First-principles data

Crystal	Symmetry	Case	Functional	Remark	Result
orthorhombic TaTiSi4	Amm2	-	PBEsol	-	density of states within about 0.2 eV of the Fermi level 0.439 states/eV per atom
hexagonal CaGa2	P63/mmc	(0001) in-plane biaxial strain of +1%	r²SCAN	-	density of states within about 0.2 eV of the Fermi level 0.094 states/eV per atom; energy relative to the unstrained cell 1.871 meV/atom; mean in-plane stress, positive in tension 1.369 GPa
rhombohedral Zr2CN	R-3m	(0001) in-plane biaxial strain of +2%	r²SCAN	-	density of states within about 0.2 eV of the Fermi level 0.246 states/eV per atom; mean Fermi velocity 8.331 10⁵ m/s; energy relative to the unstrained cell 15.68 meV/atom; mean in-plane stress, positive in tension 9.880 GPa
trigonal Sn3Se4Te2	P-3m1	(0001) in-plane biaxial strain of -2%	r²SCAN	doubtful: the k-mesh, or the interpolation on it, may be too coarse	density of states within about 0.2 eV of the Fermi level 0.235 states/eV per atom
hexagonal Sc2AlP3	P-6m2	-	PBEsol	-	density of states within about 0.2 eV of the Fermi level 0.189 states/eV per atom
In3NPAs	P3m1	-	PBE	-	density of states within about 0.2 eV of the Fermi level 0.111 states/eV per atom
monoclinic PdIr3GeSi3	Pm	lattice fixed to that of PdNi3GeSi3	r²SCAN	-	density of states within about 0.2 eV of the Fermi level 0.269 states/eV per atom
tetragonal Ru2PtNi	P4/mmm	ε = +2.4% along [100], all other strain components zero	PBE	-	density of states within about 0.2 eV of the Fermi level 1.679 states/eV per atom; mean Fermi velocity 3.033 10⁵ m/s; energy relative to the unstrained cell 9.598 meV/atom; uniaxial stress, positive in tension 9.148 GPa